[BLYP] Ag (space group Fm-3m), (001) surface, 12.4 Å film: work function φ = 3.82 eV; vs experiment: work function 4.64 eV (fcc, single crystal, (001) face)
[rVV10] GeSb₂S₂Te₂ (space group #160), two-dimensional (2D) nanosheet, layer count 1: average nearest-neighbor distance = 2.835 Å, vertical height h between the lowest and highest atoms = 10.72 Å, a-axis length = 4.105 Å
[PBE+D3(BJ)] MoPBr (space group #186), two-dimensional (2D) nanosheet, 2 layers thick (remark: doubtful): work function φ = 5.72 eV
[DFT-PBE] TiMoCu2 (space group Pmn21), (010) surface, 9.6 Å film: work function φ = 4.15 eV